Simulation summary

Task: estimate the r²SCAN result for an O atom (bonded to 1 In and 2 Ga; 2.91 Å from the defect) at interstitial H (charge -1; as H on metal; nearest metals In at 1.8 Å, In at 2.0 Å, Ga at 3.0 Å, Ga at 3.0 Å and In at 3.1 Å) in glassy InGaZnO$_{4}$ (remark: not checked against measurements; a learned potential made the glass; usually not the lowest form at this charge; includes a lasting rearrangement of the glass; without the cell's charged background, about 0.2 eV higher per unit of positive charge; with the core hole its sign may differ).
Answer: initial-state O 1s binding-energy shift (relative to its element's mean in the defect-free film) -0.22 eV and initial-state O 1s binding-energy shift (relative to the same atom without the defect) -0.26 eV

Q: What does r²SCAN give for an O atom (bonded to 1 In and 2 Ga; to 2 In and 1 Ga without the defect; 3.79 Å from the defect) at an O vacancy holding one H (charge +1; as H on metal; the missing O was bonded to 1 In, 1 Ga and 2 Zn; nearest metals Zn at 1.9 Å, Zn at 2.0 Å, Ga at 2.9 Å, Ga at 3.0 Å and In at 3.7 Å) in a-InGaZnO (In:Ga:Zn = 4:2:3) (remark: not checked against measurements; a learned potential made the glass; includes a lasting rearrangement of the glass; without the cell's charged background, about 0.2 eV higher per unit of positive charge; with the core hole its sign may differ)?
A: The initial-state O 1s binding-energy shift (relative to its element's mean in the defect-free film) is -0.53 eV and the initial-state O 1s binding-energy shift (relative to the same atom without the defect) is -0.24 eV.

Task: estimate the r²SCAN result for an O atom (bonded to 1 In and 2 Ga; to 1 In and 3 Ga without the defect; 2.55 Å from the defect) at an O vacancy holding two H (charge 0; as two H on metals; the missing O was bonded to 3 Ga; nearest metals Ga at 1.8 Å, Ga at 2.0 Å, Ga at 2.4 Å, Ga at 2.8 Å and Zn at 3.2 Å) in a-InGaZnO (In:Ga:Zn = 1:4:1) (remark: not checked against measurements; a learned potential made the glass; with the core hole its sign may differ).
Answer: initial-state O 1s binding-energy shift (relative to its element's mean in the defect-free film) 0.36 eV and initial-state O 1s binding-energy shift (relative to the same atom without the defect) -0.14 eV

Q: What does r²SCAN give for an O atom (bonded to 1 In, 1 Ga and 1 Zn; 3.18 Å from the defect) at interstitial H (charge +1; as a hydroxyl; nearest metals Zn at 2.3 Å, In at 2.6 Å, In at 2.7 Å, In at 2.7 Å and Zn at 3.0 Å) in a-InGaZnO (In:Ga:Zn = 5:1:3) (remark: not checked against measurements; a learned potential made the glass; without the cell's charged background, about 0.2 eV higher per unit of positive charge; with the core hole its sign may differ)?
A: The initial-state O 1s binding-energy shift (relative to its element's mean in the defect-free film) is 0.25 eV and the initial-state O 1s binding-energy shift (relative to the same atom without the defect) is 0.24 eV.